r²SCAN, of the electrons alone, at long wavelengths predicts that Na3BiO(OH)4·2H2O in P-1 has a birefringence of 0.099 and a refractive index of 1.662.
r²SCANh, of the electrons alone, at long wavelengths predicts that Al2InN3 in Cmc21, #36 has a birefringence of 0.049 and a refractive index of 2.209.
r²SCAN, of the electrons alone, at long wavelengths predicts that Be3Si9B36C in R3m, #160 has a birefringence of 0.141 and a refractive index of 2.957.
r²SCAN, of the electrons alone, at long wavelengths predicts that ordered Mg0.5Hg0.5Se in I-42d, #122 has a birefringence of 0.018 and a refractive index of 2.547.
r²SCAN, of the electrons alone, at long wavelengths predicts that InNa3O3 in P-1, #2 has a birefringence of 0.113 and a refractive index of 1.753.
When CdSnP2 (I-42d) is measured, the refractive index is 3.1 (chalcopyrite, at 1600 nm). r²SCAN, of the electrons alone, at long wavelengths gives chalcopyrite cadmium tin phosphide a birefringence of 0.049 and a refractive index of 3.272.
r²SCANh, of the electrons alone, at long wavelengths gives Al3YN4 in Cm, #8 a birefringence of 0.070 and a refractive index of 2.193.
r²SCANh, of the electrons alone, at long wavelengths gives AlInCdSe4 in I-4, #82 a birefringence of 0.006 and a refractive index of 2.388.
r²SCANh, of the electrons alone, at long wavelengths predicts that Zn2SiS4 in I-4, #82 has a birefringence of 0.028 and a refractive index of 2.263.
r²SCAN, of the electrons alone, at long wavelengths predicts that CoVGe in F-43m, #216 has a birefringence of 0.000 and a refractive index of 4.994.
Experimentally, SrTiO3 (Pm-3m) has a refractive index of 2.409 (cubic, at 589 nm, synthetic). Experimentally, SrTiO3 (phase not stated) has a size of the birefringence of 0.001 (single crystal, 99% 18O-substituted, ferroelectric, approximate low-temperature maximum, zero field, rotating analyzer). HSE06, of the electrons alone, at long wavelengths gives cubic SrTiO3 in Pm-3m a birefringence of 0.000 and a refractive index of 2.252.
In the lab, SrSiO3 (monoclinic) shows a refractive index of 1.637 (at 589 nm, larger of two listed indices). r²SCAN, of the electrons alone, at long wavelengths predicts that SrSiO3 in P-1 has a birefringence of 0.027 and a refractive index of 1.653.
HSE06, of the electrons alone, at long wavelengths gives Bi6WO12 in R-3 a birefringence of 0.050 and a refractive index of 2.316.
r²SCAN, of the electrons alone, at long wavelengths predicts that Nb4ZnLi2O12 in P1, #1 has a birefringence of 0.076 and a refractive index of 2.245.
r²SCAN, of the electrons alone, at long wavelengths gives ZnCu2SiSe2S2 in C2, #5 a birefringence of 0.038 and a refractive index of 2.743.
r²SCAN, of the electrons alone, at long wavelengths gives MgCu2GeSe4 in Pmn21, #31 a birefringence of 0.195 and a refractive index of 2.959.
r²SCAN, of the electrons alone, at long wavelengths predicts that SrSc2O4 (strontium scandate) in Cmcm, #63 has a birefringence of 0.045 and a refractive index of 2.050.
HSE06, of the electrons alone, at long wavelengths gives MoCa2O4 in Pbca, #61 a birefringence of 0.147 and a refractive index of 2.132.
HSE06, on the structure from r²SCAN+U, of the electrons alone, at long wavelengths gives VGaNaO4 in P2/c, #13 a birefringence of 0.532 and a refractive index of 1.919.
r²SCAN, of the electrons alone, at long wavelengths gives Mo2Zn3O9 in P21/m, #11 a birefringence of 0.052 and a refractive index of 1.867.
r²SCAN, of the electrons alone, at long wavelengths gives GaCoLa2O6 in R-3, #148 a birefringence of 0.049 and a refractive index of 2.405.
HSE06, on the structure from r²SCAN+U, of the electrons alone, at long wavelengths gives FeP3O9 (iron(III) metaphosphate) in Cc, #9 a birefringence of 0.019 and a refractive index of 1.679.
r²SCANh, of the electrons alone, at long wavelengths gives ordered Mg0.25Hg0.25Zn0.5S in I-4, #82 a birefringence of 0.031 and a refractive index of 2.296.
HSE06, on the structure from r²SCAN+U, of the electrons alone, at long wavelengths gives Fe2GeO5 in P-1, #2 a birefringence of 0.105 and a refractive index of 2.118.
PBEsol+U, on the structure from r²SCAN, of the electrons alone, at long wavelengths predicts that MgMnTe2 in P-4m2 has a birefringence of 0.018 and a refractive index of 2.473.
As measured, Mg2SiO4 (Pnma) has a size of the birefringence of 0.035 (forsterite, at 589 nm, gamma minus alpha) and a refractive index of 1.65 (orthorhombic, at 589 nm). r²SCAN+U, of the electrons alone, at long wavelengths predicts that forsterite (Mg2SiO4) in Pnma has a birefringence of 0.032 and a refractive index of 1.651.
PBEsol+U, on the structure from r²SCAN+U, of the electrons alone, at long wavelengths predicts that V2CaKF9 in C2221, #20 has a birefringence of 0.020 and a refractive index of 1.561.
In experiments on GeO2 (P42/mnm), the refractive index is 2.05 (tetragonal, rutile). In experiments on GeO2 (hexagonal, P3121), the size of the birefringence is 0.04. r²SCAN, of the electrons alone, at long wavelengths gives tetragonal germanium dioxide a birefringence of 0.082 and a refractive index of 2.008.
r²SCAN, of the electrons alone, at long wavelengths gives GaLuO3 in P63cm, #185 a birefringence of 0.005 and a refractive index of 1.991.
r²SCAN, of the electrons alone, at long wavelengths predicts that MoCa3O6 in R-3, #148 has a birefringence of 0.050 and a refractive index of 1.999.
r²SCAN, of the electrons alone, at long wavelengths predicts that SiTe (silicon monotelluride) in Cmc21, #36 has a birefringence of 0.464 and a refractive index of 3.267.
HSE06, of the electrons alone, at long wavelengths gives Dy2PbS4 in Pnma, #62 a birefringence of 0.039 and a refractive index of 2.587.